Computed values

compound	space group	method	remark	ΔH_mix relative to Ba2LuBiO6 (Fm-3m) and Sr2LuBiO6 (Fm-3m) [meV atom⁻¹]
BaSrLuBiO6	F-43m	r2SCANh+SOC	doubtful: the cell and its end members may not have kept one structure	2.785